Simulation summary

reaction W(cyclo[CCHCHCHCHCH])* → W* + cyclo[CCHCHCHCHCH]* on Si-terminated tetragonal WSi2(112) precovered with 14.5 Si per nm², supercell area of 1.24 nm² by optB88-vdW//rev-vdW-DF2 (remark: the same calculation in rev-vdW-DF2 missed its lab check on clean surfaces' barriers; an adsorbed state may be short-lived; the surface itself rearranges; the layer rearranges into a lower form than its reference; the search may have missed a lower arrangement of the layer) → transition-state energy relative to the separately adsorbed products 0.91 eV
amorphous indium zinc oxide with an atomic In:Zn ratio of 1:3, O atom (bonded to 3 In; 3.78 Å from the defect) at an O vacancy (charge +2; the missing O was bonded to 3 In and 1 Zn; nearest metals In at 2.0 Å, Zn at 2.3 Å, In at 2.4 Å, In at 2.7 Å and In at 3.5 Å) by LAK on r²SCAN geometries (remark: such values missed their lab check; a learned potential made the glass; includes a lasting rearrangement of the glass; the sign means little, as η is near 1) → ¹⁷O quadrupole coupling constant (C_Q) 3.03 MHz
β-Si3N4(0001) surface with 6.0 NH2 groups and 6.0 NH groups per nm², etch step (*N)2(*NH)Si(OCH3) + HF(g) → (*N)2(*NH)SiF + CH3OH(g) (HF replacing OCH3), cell area 1.50 nm² by RPBE//r²SCAN+rVV10 (remark: not checked against measurements) → initial-state adsorption energy E_ad (negative for binding) -0.54 eV
F on O's site in amorphous Ga-Zn oxide (Ga:Zn = 5:1), mean over sites by DFT (r2SCAN) (remark: a learned potential made the glass; not checked against measurements; the sites that gave a value needn't be typical) → reaction energy for filling the oxygen vacancy with ½F2 (charge state 0 → +1, Fermi level at the CBM, negative if favorable) -4.10 eV, reaction energy for filling the oxygen vacancy with ½F2 (charge state +2 → +1, Fermi level at the CBM, negative if favorable) -5.09 eV
3C-SiC [F-43m], Sb migration by the vacancy mechanism, path: the lowest for long-range travel, on Si's site, paired with a vacancy of Si, charge +1 by DFT (PBEsol) (remark: not checked against measurements) → ΔP_min, lowest principal value of the transition-state elastic dipole tensor less the orientational average of the ground-state one (P > 0 for expansion) -0.7 eV, second-largest eigenvalue of the migration dipole tensor P_sad − ⟨P_gs⟩, ground state averaged over its orientations, positive sign for dilation 11.4 eV, ΔP_max, largest principal elastic dipole of the transition state after subtracting the orientation-averaged ground-state dipole (positive for dilatation of the crystal) 30.5 eV
dissociation of adsorbed CH3OH to adsorbed CH3O and H on Ir(111) with 1.9 preadsorbed acetylacetonate ligands per nm², 1.61 nm² cell, acac: acetylacetonate by RPBE//rev-vdW-DF2 (remark: the barrier may be too high, as the path starts above the reactants' lowest state; the clean surface's cell may differ in width) → difference in gas-referenced transition-state energy between the covered and clean surfaces (covered − clean) -0.06 eV
IGZO [P2/m, No. 10], aluminum–lithium defect pair (Al_{Ga}–Li_{Zn}), ordered cations, spin moment of 1 μB in the 0 charge state and 0 μB in the -1 charge state by HISS (remark: the pair isn't bound at some charges) → generalized coordinate change ΔQ, charge states 0/-1 2.70 amu^½ Å, maximum atomic displacement between charge states 0 and -1 0.16 Å
zinc-blende GaAs [F-43m], Ga on As's site next to Si on As's site, charge +1, spin 1, about Cs symmetry, nucleus: Ga with 3 As at 2.42 to 2.45 Å and 1 Ga at 2.55 Å, 2.55 Å from the atom with the most spin, mean of 2 alike by hybrid DFT (HSE06) (remark: the ground state is unsure; the isotropic part lacks core polarization) → ⁶⁹Ga isotropic hyperfine coupling 41.1 MHz, anisotropic part (A∥ − a_iso)/2 of the ⁶⁹Ga hyperfine interaction 29.2 MHz
clean β-Ga2O3(010) surface, surface Ga atom (bonded to 4 O; 0.5 Å below the adsorbate-free surface's top heavy atom) beside reacted BCl3 (split into BCl2 (on Ga and O) and Cl (on Ga)), coverage = 0.73/nm2 by PBEsol ΔSCF on r²SCAN+rVV10 geometries (remark: its lab check passed, but had no case like this; the surface is metastable, as it has a lower form; its calibration, in a metal, may not carry over; other products may be lower) → Ga 2p3/2 binding energy (referenced to the vacuum level of the adsorbate-free surface, calibrated to one measured line) 1123.73 eV
HfO2 [Pca21], F on O's site next to Sr on Hf's site, charge 0, spin 1/2, on the O site with 3 Hf at a mean 2.10 Å, about C1 symmetry, nucleus: Hf with 7 O at 2.02 to 2.27 Å, 2.08 Å from the atom with the most spin by hybrid DFT (HSE06) (remark: this charge is never the stable one; the electron may be partly the host's own) → integrated spin magnetization in the atom's Voronoi volume -0.014 electrons, atomic s spin population ρ_s (PAW sphere) -0.001 electrons, N_p↑ − N_p↓ in the atom's PAW sphere -0.001 electrons, d-projected spin magnetization within the atom's PAW sphere -0.013 electrons
bixbyite yttrium oxide, substitutional calcium on the yttrium site (Ca_{Y}), Y site surrounded by 6 O atoms averaging 2.28 Å away, m_tot(q = +1) = 2 μB, m_tot(q = 0) = 1 μB by HISS (remark: the same atoms are lower as another defect; from an extrapolated curve; such values missed their lab check) → Franck–Condon shift d_FC in charge state +1, from the geometry of charge state 0 1.30 eV, Huang–Rhys factor in charge state +1, starting from the geometry of charge state 0 36
unsaturated bond on a Si atom bonded to three other Si atoms, close to the interface of Al2O3 on Si(001), 0.5 Å into the Si from interface 2, the lower (001) face of Si against Al2O3, total charge 0, reaction: among the atoms of Si• + HCl, a step that breaks O-H by HISS (remark: one path at one site in one model; a more direct path may be much lower; an end point may not be fully relaxed; more than one step, with one saddle converged; not checked against measurements) → apparent activation energy relative to the separated neutral dangling bond and gas-phase HCl 0.84 eV
Ru(0001), with a quarter layer of O in hcp hollows (2×2), surface Ru atom (bonded to 9 Ru, and to O of the adsorbate; 1.2 Å below the adsorbate-free surface's top heavy atom) beside intact adsorbed SO2, coverage 0.99 per nm² by r²SCAN on r²SCAN+rVV10 geometries → Bader atomic charge q(Ru) in the electronic ground state 0.21 e, Bader charge of Ru with the core hole (hole charge included) -0.10 e
bare W(110), I atom (bonded to C, and to 2 W of the surface) of intact adsorbed EtI, coverage 0.88 per nm² by PBEsol ΔSCF on r²SCAN+rVV10 geometries (remark: not checked against measurements; at best metastable, as a reacted form is lower) → core-level I 3d5/2 binding-energy shift (relative to I bonded to C in gaseous EtI, after adding the adsorbate-free surface's work function) -0.70 eV
BaF2(111), reaction Ba* + 2 F* + CO(g) → Ba vacancy + BaF2(CO)(g) at a top Ba atom (originally bonded to 7 F), 1.48 nm² supercell by HSE06-D3(BJ)//r²SCAN+rVV10 (remark: not checked against measurements) → overall ΔE per removed atom 5.65 eV
TeO(C2HO4)2(OH)3⁻ (aq), octahedral, singlet, ligand bound by 2 carboxyl O, protonated at carboxyl O ×2; ligand, in any protonation state: oxalate by ωB97M-V/SMD//B3LYP-D4 with 12 explicit outer waters → total IAO charge on the outer water molecules -0.08 e